DFT results

formula  symmetry  theory  result
Ni2AgSn  Ama2, #40  PET-OMat-S (machine-learned potential)  softest optical mode frequency at q = 0 (negative if unstable) 39.98 cm^-1
MgTaGe  P4/nmm, #129  PET-OMat-S (machine-learned potential)  volume per atom 19 Å^3/atom